[HSE06 on r2SCAN geometries] low-density non-crystalline InGaZnO4 (mass density 5.53 g/cm³), Zn atom (bonded to 4 O; 2.50 Å from the defect) at an O vacancy (charge 0; the missing O was bonded to 1 Ga and 2 Zn; nearest metals Zn at 1.7 Å, Ga at 1.9 Å, Zn at 2.5 Å, Zn at 3.3 Å and Ga at 3.8 Å) (remark: such values missed their lab check; a learned potential made the glass; it may ionize in a larger cell): ⁶⁷Zn quadrupole coupling constant (C_Q) = -33.0 MHz